triclinic CaZrSiGeO7 in P1 / hybrid DFT (HSE06) (remark: doubtful: it includes the strain energy of another functional's geometry) / mixing energy relative to CaZrSi2O7 and CaZrGe2O7 in the C2 structure: 1.525 meV atom⁻¹